Calculations on a surface O atom (bonded to H and 2 Hf; 0.3 Å below the adsorbate-free surface's top heavy atom) beside intact adsorbed SF6 on surface-hydroxylated m-HfO₂(1̄11) (2.3 OH_t and 2.3 OH_br per nm²) (surface coverage 0.76 nm⁻²) with PBEsol ΔSCF on r2SCAN+rVV10 geometries (remark: its lab check passed, but had no case like this) yield a core-level O 1s binding energy (from the vacuum level of the adsorbate-free surface, calibrated to one measured line) of 536.34 eV and a core-level O 1s binding-energy shift (relative to the substrate's own line) of 1.00 eV.
Calculations on a surface O atom (bonded to H and Si, and to Hf of the adsorbate; 3.3 Å below the adsorbate-free surface's top heavy atom) beside intact adsorbed HfBr4 on low-cristobalite SiO₂ (101) facet carrying trimethylsilyloxy groups at 2.4/nm² and OH at 2.4/nm² (surface coverage 0.61 nm⁻²) with PBEsol ΔSCF on r2SCAN+rVV10 geometries (remark: its lab check passed, but had no case like this; one of several forms of this termination) yield a core-level O 1s binding energy (from the vacuum level of the adsorbate-free surface, calibrated to one measured line) of 538.64 eV and a core-level O 1s binding-energy shift (relative to the substrate's own line) of 1.41 eV.
With PBEsol ΔSCF on r2SCAN+rVV10 geometries, we obtain for a surface O atom (bonded to 2 Al, and to Hf of the adsorbate; 0.1 Å above the adsorbate-free surface's top heavy atom) beside the adsorbed product of the step HfCl4 → HfCl3* + Cl* on clean α-Al₂O₃(0001) (surface coverage 0.73 nm⁻²) (remark: its lab check passed, but had no case like this; the product may have lower forms) a core-level O 1s binding energy (from the vacuum level of the adsorbate-free surface, calibrated to one measured line) of 535.43 eV and a core-level O 1s binding-energy shift (relative to the substrate's own line) of -0.03 eV.